Calculated properties

PBEsol on HSE06 geometries predicts that a Si vacancy (charge +1; spin moment 1 μB; 6.8 Å into the 4H-SiC from the interface; nearest its centre are C at 0.5 Å, C at 1.7 Å and C at 1.7 Å) in a stack of SiO2 on (11-20)-oriented SiC (4H polytype) (remark: atoms' shifts narrowly missed their lab check; one small model of the interface; atoms move off their sites) has a defect-induced initial-state C 1s core-level shift for one atom 0.5 Å from the defect center of 2.79 eV, an initial-state ΔBE(C 1s) due to the defect (single atom, lower ΔBE of 2 site types 1.7 Å from defect center) of 1.09 eV, a mean defect-induced chemical shift of the carbon 1s binding energy (initial state, 2 atoms, higher-valued of 2 environments at 1.7 Å from the defect centre) of 1.17 eV, a defect-induced Si 2p XPS binding energy shift in the initial-state approximation, averaged over the 5 atoms forming the lower-valued of 2 sets located 3.0 Å from the center of the defect of 0.41 eV, an initial-state ΔBE(Si 2p) due to the defect (single atom, higher ΔBE of 2 site types 3.0 Å from defect center) of 0.45 eV and a defect-induced Si 2p XPS binding energy shift in the initial-state approximation, averaged over the 3 atoms forming the lower-valued of 2 sets located 3.1 Å from the center of the defect of 0.30 eV.